First-principles data

* rhombohedral BaCaBiBr in R-3m, neutral Br vacancy (V_Br), 32-atom host supercell: r²SCAN+D4 calculated max. energy gap near E_F 1.780 eV, calculated ε(lowest unoccupied) − ε(highest occupied) 0.000 eV
* B-Ta2O5, (001) surface plane, 8.0 Å thick layer: SG4 ionisation energy 8.20 eV
* tetragonal BaAgGa3 in I4mm: BEEF-vdW calculated E_g 0.00 eV
* tetragonal LaAg2Si2 in I4/mmm: HSEsol density of electronic states g(E) within roughly 0.2 eV on either side of the Fermi level 0.209 states/eV per atom
* trigonal LiCaGaF6 in P312, (11-20) surface plane, 7.6 Å thick layer: PET-MAD-S 1.6+D3(BJ) (machine-learned potential) surface energy 0.89 J m-2
* tetragonal Ca2Ir2GaSi in P4mm, neutral interstitial O atom (O_i), pure-element reservoirs, 24-atom supercell: PBEsol E_f -4.60 eV
* rhombohedral KScSe2 in R3m, (11-20) surface plane, 5.9 Å thick layer: PBEsol EA 3.05 eV
* stibnite (Sb2S3), Pd-on-Sb substitution (Pd_Sb) (5-fold site), 1-in-16 replacement: r²SCAN+rVV10 substitution energy 0.99 eV
* monoclinic Cr9Li2Si16 in C2, middle one of the dopant pairs: SevenNet-l3i5+D3(BJ) (machine-learned potential) E(pair) − E(isolated defects) 0.250 eV
* orthorhombic MgZnO2 in Cmmm, neutral O vacancy (V_O) (site 3 of 4), pure-element reservoirs, 24-atom supercell: PBEsol+D3(BJ) E_f 5.34 eV
* monoclinic In4Se3S2 in C2/m, Si-on-In substitution (Si_In) (next to 3 S and 3 Se), 1-in-12 replacement: LDA density of electronic states g(E) within roughly 0.4 eV on either side of the Fermi level 0.246 states/eV per atom
* monoclinic Ta3Si5Ge in C2: PET-OMat-S (machine-learned potential) ΔE_f -0.42 eV per atom
* LuF3 in Pm-3m, neutral Lu interstitial, 32-atom cell: HSE06 maximum atomic displacement in the host lattice 1.490 Å
* Mg4TiSiO8 in C2/m, neutral O vacancy (next to 3 Mg and 1 Ti), 28-atom cell: HSE06 calculated max. energy gap near E_F 2.783 eV, calculated ε(lowest unoccupied) − ε(highest occupied) 1.110 eV
* orthorhombic YAgSi in Pnma, (100) surface plane, 14.1 Å thick layer: LDA density of electronic states g(E) within roughly 0.2 eV on either side of the Fermi level 0.372 states/eV per atom
* monoclinic AuCoS2 in P2/c, (010) surface plane, 9.9 Å thick layer: LDA (remark: doubtful: it includes the strain energy of another functional's geometry) surface energy 0.96 J m-2